Calculated properties

- clean Ru(0001), Zn atom (bonded to 2 C, and to 2 Ru of the surface) of intact adsorbed ZnMe2, at a coverage of 0.99/nm²: r²SCAN+rVV10 (remark: at best metastable, as a reacted form is lower) length of the Zn–C bond 1.98 Å, Zn(adsorbate)-Ru(surface) bond distance 2.51 Å, height relative to the topmost heavy atom of the surface before adsorption 2.1 Å
- bare Cu(110), Zn atom (in C2H5Zn; bonded to C, and to 5 Cu of the surface) of the adsorbed product of the step ZnEt2 → ZnEt* + Et*, coverage 0.93 per nm²: r²SCAN+rVV10 (remark: the product may have lower forms) length of the Zn–C bond 1.97 Å, shortest Zn–Cu bond length to the surface 2.45 Å, d_max(Zn–Cu_surf) 2.58 Å, height relative to the topmost heavy atom of the surface before adsorption 1.3 Å